According to DFT (r2SCAN), MgPb5Se6 (R32) has a m_e* of 0.66 m₀.

According to DFT (LDA), PbMoO4 (I41/a) (at 16 GPa) has a m_e* of 0.86 m₀.

According to hybrid DFT (HSE06), LiAlSiGeO₆ (P2, monoclinic) ((010) plane strained biaxially by +1%) has a m_e* of 0.51 m₀.

According to rVV10, C₁₈H₄F₄N₄S₄ (P1̄, triclinic) (remark: doubtful) has a m_e* of 2.25 m₀.

According to r2SCAN+D3(BJ), C₂₀H₂₀S₂ (P1̄, triclinic) (remark: doubtful) has a m_e* of 2.33 m₀.

At the DFT (LDA) level, SnPbMg₂Se₂Te₂ (P3m1, trigonal) ((0001) plane strained biaxially by -3%, remaining dimensions unchanged) (remark: doubtful) shows a m_e* of 0.40 m₀.

According to SOGGA, C₃I₃Sb₃ (R3̄c, rhombohedral) (under 3 GPa) has a m_e* of 0.54 m₀.

At the r2SCAN+D3(BJ) level, C2As2F12N2Te4 (P21/c) (at 1 GPa) shows a m_e* of 1.96 m₀.

According to PBEsol+SOC, NaAg₃TiTe₄ (P4̄3m, cubic) has a m_e* of 1.54 m₀.

According to r2SCAN+D3(BJ), CH₃Cl₃Sn (Pnma, orthorhombic) has a m_e* of 0.74 m₀.

At the hybrid DFT (HSE06) level, K2Ti4O9 (C2/m) (+2.4% uniaxial strain along [010], other dimensions held) shows a m_e* of 2.68 m₀.

At the GFN1-xTB (tight binding) level, Cu₂MgCl₄ (Aem2, orthorhombic) (under 1 GPa) shows a m_e* of 0.72 m₀.

According to DFT (PBEsol), PbCd₃SSe₃ (P3m1, trigonal) has a m_e* of 0.22 m₀.

At the MS1 level, RbFeF₆ (R3̄, rhombohedral) (in the KFeF₆ lattice) (remark: doubtful) shows a m_e* of 6.37 m₀.

At the DFT (PBEsol) level, SrIn2SnO6 (R-3) (+1% biaxial strain in the (0001) plane) shows a m_e* of 0.32 m₀.

At the DFT (r2SCAN) level, cubic RbCdF3 (Pm-3m) shows a m_e* of 0.45 m₀.

At the rVV10 level, C₁₃H₁₀N₄Te₅ (C2, monoclinic) (remark: doubtful) shows a m_e* of 3.55 m₀.

According to rSCAN, CsRbAgBi (P2₁/m, monoclinic) has a m_e* of 0.19 m₀.

At the HSE06+D3 level, C₁₀H₄Cl₂N₂S (P1̄, triclinic) shows a m_e* of 2.92 m₀.

At the DFT (PBEsol) level, LiTaO₂ (P6₃/mmc, hexagonal) shows a m_e* of 1.39 m₀.

At the DFT (PBEsol) level, CaSiF₆ (R3̄, rhombohedral) shows a m_e* of 0.59 m₀.

At the DFT (PBEsol) level, ordered Mg₀.₅Zn₀.₅Se (P3m1, trigonal) shows a m_e* of 0.13 m₀.

At the DFT (LDA) level, C₁₂H₈AgN₅O₃ (C2, monoclinic) shows a m_e* of 2.70 m₀.

According to hybrid DFT (HSE06), LuBiC₃N₆ (R3, rhombohedral) ((0001) plane strained biaxially by -2%) has a m_e* of 1.04 m₀.